Computed values

crystal; space group; functional; remark; result
TlPb₂O₂I; P2₁/m, No. 11; r2SCAN+rVV10; -; "density 8.34 g/cm³; energy above competing phases 10 meV/atom; cohesive energy 3.70 eV/atom"
AlTiSe₃; Cmc2₁, No. 36; r2SCAN+rVV10; the magnetic order is undecided; "largest atomic moment 0.90 μB; magnetisation 0.06 T; size of the spin polarisation at Fermi level 71 %; lead of parallel spins over the best other order 0.0 meV per magnetic atom"
Ca₃RuInP₄; P2₁/m, No. 11; r2SCAN; -; volume 22 Å³/atom
Cs2AuSn; I-4c2; r2SCAN; -; volume 43 Å³/atom
Na₃Mn₂P₃; R3̄m, No. 166; r2SCAN; -; volume 23 Å³/atom
Sr2Ge3; P-1; r2SCAN; -; energy of formation -0.6 eV/atom
OII-hafnium dioxide; -; r2SCAN+rVV10; -; net moment 0.0 μB/atom
AuInTe₂; P4₂/mbc, No. 135; r2SCAN+rVV10; -; net moment 0.0 μB/atom